Computed values

1. YCu2Te3 (space group #12): r2SCAN r2SCAN BTE mean free path Λ50 at 50% thermal conductivity accumulation at 300 K 25.9 nm, four-phonon (4ph) share of scattering among the phonons responsible for heat transport at 300 K from the Peierls–Boltzmann equation in r2SCAN 15.2 %
2. InAlSeS2 (space group #9): DD-RSH-CAM with spin-orbit coupling theoretical E_gap 3.55 eV
3. Sr3Ge6O9N4 (space group #143): r2SCAN bulk modulus B 72 GPa
4. Zn3In2O6 (space group #1): HSE06 theoretical E_gap 2.46 eV; vs experimental value: Zn3In2O6 (lamellar, wurtzite-type ZnO slabs interspersed with InO3 lamella, R-3m): band gap 2.6 eV
5. SnO(SO4) (space group C2/c): HSE06, of the electrons alone, at long wavelengths birefringence 0.062, n 1.660
6. LaAsO4 (space group I41/amd): r²SCAN+rVV10 density 5.18 g/cm³, energy above the convex hull of competing phases 26 meV atom⁻¹, E_coh per atom 5.75 eV per atom
7. Zr4Zn2O (space group #12), (31-1)-oriented surface: r2SCAN surface energy 1.64 J m-2
8. Ni7Zn2Ga3 (space group Fmmm), (110) surface, no spin: r2SCAN work function Φ 4.89 eV
9. As4Te3Se3 (space group #160): HSE06 theoretical E_gap 0.61 eV; vs experimental value: As2Se1.5Te1.5 (alloy, amorphous): optical gap 0.94 eV (optical absorption edge)
10. Ag2CdSiS4 (space group I-42m): r²SCAN+rVV10 shear modulus G 15 GPa, elastic modulus 43 GPa
11. TiW2O8 (space group #15): r²SCAN+rVV10 shear modulus G 57 GPa, elastic modulus 150 GPa
12. GdNiAl (space group #189): r2SCAN E_form -0.55 eV per atom